- O vacancy containing two H atoms in an a-InGaZnO₄ model cooled at 3 K/ps, per-site values, averaged: HSE06 (relaxed in HSE06) (remark: a learned potential made the glass; not checked against measurements; in r2SCAN it would probably ionise first at some sites) minimum one-step diffusion barrier for H hopping between metal neighbors in the 0 charge state 0.77 eV, lowest single-step barrier from two metal-bound H atoms to one metal-bound H and a hydroxyl in charge state 0 1.35 eV, lowest energy barrier for two metal-bonded hydrogen atoms to combine into H₂ in a single hop (charge state 0) 1.25 eV
- O vacancy in amorphous In–Ga–Zn–O with a cation ratio In:Ga:Zn of 1:4:1, per-site values, averaged: HSE06 (relaxed in HSE06) (remark: a learned potential made the glass; not checked against measurements) E_m,min for one vacancy hop, q = +2 0.75 eV
- an O vacancy in amorphous In-Ga oxide (In:Ga = 1:2), mean over sites: HISS (remark: a learned potential made the glass; not checked against measurements) E_m,min for one vacancy hop, q = +2 0.79 eV
- V_O filled by two H in amorphous In-Ga-O, In:Ga = 3:1, per-site values, averaged: HISS (remark: a learned potential made the glass; not checked against measurements; in r2SCAN it would probably ionise first at some sites) minimum one-step diffusion barrier for H hopping between metal neighbors in the 0 charge state 0.88 eV
- two H trapped at one O vacancy in amorphous In–Ga–Zn–O with an In:Ga:Zn cation ratio of 1:3:6, per-site values, averaged: HSE06 (relaxed in HSE06) (remark: a learned potential made the glass; not checked against measurements) lowest single-step barrier from two metal-bound H atoms to one metal-bound H and a hydroxyl in charge state 0 1.21 eV, minimum one-step diffusion barrier for H hopping between metal neighbors in the 0 charge state 0.80 eV
- an O vacancy in amorphous Ga-Zn oxide (Ga:Zn = 1:2), mean over 9 sites with 1 Ga + 2 Zn around the O site: HSE06 (remark: a learned potential made the glass; not checked against measurements) E_m,min for one vacancy hop, q = +2 0.86 eV